Calculated properties

formula & space group & theory & lowest zone-center optical phonon frequency (negative if imaginary) [cm^-1] \\
\hline
rhombohedral In5PSb4 & No. 160 & PET-OMAD-S (machine-learned potential) & 26.23 \\
Zr3CN & R-3 & DFT-PBEsol & 137.1 \\